Simulation summary

Within r2SCAN meta-GGA, S on N's site with added H near the interface of SiO2 on the polar faces of GaN (3.9 Å into the GaN from interface 1, the Ga face, (0001), of GaN against SiO2) (remark: one site in one model; the same calculation in HSE06 missed its lab check) is found to have a Fermi level position above the GaN VBM where the stable charge state changes between +2 and 0 of 2.03 eV.